| crystal | symmetry | system | functional | remark | result |
|---|---|---|---|---|---|
| CaCu9Cd2 | - | (100) film, ≈8 Å thick, Cd → Hg substitution at the outermost Cd sites | hybrid DFT (HSE06) | - | work function 4.3 eV |
| Sc5Ag4Al | P4/mmm | - | DFT (LDA) | doubtful: it includes the strain energy of another functional's geometry | E_f -0.4 eV per atom |
| In2HfSe3 | P2_1/m | sheet, 1-layer-thick film | rVV10 | - | conduction-band effective mass 0.49 m0 |
| Y2Hf3Zn2 | R3m | - | DFT-PBEsol | - | electronic density of states near the Fermi level (within about 0.4 eV) 0.698 states/eV per atom |